Simulation summary

Q: What does PW91 give for the (001) surface of WGe2 (tungsten digermanide) [I4/mmm] (thickness t = 16.4 Å)?
A: The D(E) averaged from about 0.2 eV below to about 0.2 eV above EF is 0.610 states/eV per atom.

Task: estimate the r²SCAN result for YGa2 intermetallic [P6/mmm].
Answer: D(E) averaged from about 0.4 eV below to about 0.4 eV above EF 0.400 states/eV per atom

Task: estimate the PBE+D3 result for the (110) surface of ZnSe (zinc selenide) (thickness t = 15.9 Å).
Answer: γ_surf 0.60 J/m²
Experiment gives the (110) surface of ZnSe (F-43m) a surface energy of 0.6 J/m² ((110) face, fracture energy, fracture experiments).

Q: What does GGA-PBE give for a neutral Ce vacancy defect (Vac(Ce)) in ceria (CeO2) [Fm-3m] (periodic cell with 24 atoms)?
A: The mean outward relaxation of the nearest neighbours around the defect is 0.116 Å and the largest displacement of a host atom is 0.116 Å.

Task: estimate the revPBE result for Sr2ZnTeO6 [Fm-3m].
Answer: hole conductivity effective mass (directional harmonic mean) 1.105 m0

Task: estimate the rSCAN result for Al5P3As2 [Imm2] (remark: doubtful).
Answer: CBM effective mass 0.33 m0

Q: What does MS2 give for TiSiC2 [R3m] (remark: doubtful: it includes the strain energy of another functional's geometry)?
A: The formation enthalpy is -0.06 eV per atom.

Q: What does GGA-PBEsol give for ordered CdSe0.25S0.75 [P-43m]?
A: The formation enthalpy is -0.60 eV per atom.